Crystal & Symmetry & Case & Method & Remark & Calculated band gap [eV] \\
\hline
Be$_{3}$MgS$_{2}$Se$_{2}$ & R3m & - & PBEsol & - & 1.67 \\
CaZrO3 & R-3c & - & DD-r²SCANH & - & 6.40 \\
FeN & I4/mmm & - & HSE06 & - & 0.00 \\
B$_{2}$NP & Pmc2$_{1}$ & under biaxial strain of +2.4% in the (001) plane & r²SCAN0 & - & 2.67 \\
Ga$_{2}$BN$_{2}$P & Imm2 & - & HSE06 & - & 2.19 \\
Zn$_{7}$S$_{3}$Te$_{4}$ & Imm2 & +3% shear deformation between [001] and [100] & HSE06 & - & 1.54 \\
Hf$_{2}$ZrN & Cmmm & - & r²SCAN+SOC & - & 0.00 \\
Sn3GeTe4 & R3m & - & HSE06 & doubtful & 0.39 \\